Computed values

PBEsol on HSE06 geometries gives a Si dangling bond (backed by three Si, a model of the Pb1 centre) with added CH3 (charge 0; 0.5 Å into the amorphous SiO2 from the interface; nearest its centre are C at 0.1 Å, H at 1.1 Å and H at 1.1 Å) in a stack of SiO₂ film on the Si(001) substrate (remark: atoms' shifts narrowly missed their lab check; one small model of the interface) an initial-state contribution to the defect-induced Si 2p binding-energy shift of an atom 1.7 Å from the defect's center of -0.12 eV, an initial-state contribution to the defect-induced O 1s binding-energy shift of an atom 3.1 Å from the defect's center of 0.02 eV, an initial-state contribution to the defect-induced Si 2p binding-energy shift of an atom 3.1 Å from the defect's center of -0.17 eV, an initial-state contribution to the defect-induced O 1s binding-energy shift ΔEB, averaged over 2 atoms at a distance of 3.2 Å from the defect center of 0.03 eV, an initial-state contribution to the defect-induced O 1s binding-energy shift of an atom 3.4 Å from the defect's center of 0.04 eV and a defect-induced Si 2p core-level binding energy shift (initial-state approximation, single atom at 3.4 Å from the defect centre, lower-valued of 2 groups there) of -0.06 eV.